Simulation summary

At the r2SCAN+rVV10 level, a surface Si atom (bonded to 3 N, and to N of the adsorbate; 0.3 Å below the adsorbate-free surface's top heavy atom; one of 2 alike) beside intact adsorbed SiMe2(NMe2)2 on bare (0001) face of beta-Si₃N₄ (coverage 0.67 per nm²) (remark: the surface is metastable, as it has a lower form; at best metastable, as a reacted form is lower) shows a shortest Si–N bond of 1.63 angstrom, a longest Si–N bond length of 1.81 angstrom and a Si–N bond length to the adsorbate of 1.92 angstrom.